First-principles data

Compound; System; Method; Remark; Energy with the rutile phase taken as zero [meV per formula unit]
anatase TiO2 co-doped with 2 Al and 1 Mo on Ti sites per 8 formula units; lowest-energy config. found, stress σ = 0; r2SCAN+rVV10; "this method missed its lab check; another form of the cell is lower in this method; these methods wrongly put other TiO2 phases below rutile"; 12.6
α-PbO2-type TiO2 with 1 Nd for Ti and 1 Ta for Ti in 16 formula units; lowest arrangement found, stress-free; HSE06 on r2SCAN+rVV10 geometries; "the same calculation in r2SCAN+rVV10 missed its lab check; the rutile cell is partly reconstructed; the rutile cell can't hold a distortion that may lower it; the α-PbO2-type cell is partly reconstructed; the frozen 4f shell biases this method; these methods wrongly put other TiO2 phases below rutile; the α-PbO2-type cell's phonons weren't tested"; -44.5